Calculated properties

## AlBaSiH (space group No. 156), -2.4% (0001) biaxial strain, out-of-plane dimension fixed
GGA-PBEsol results
lowest optical phonon frequency at Γ (imaginary shown as negative): 152.5 cm-1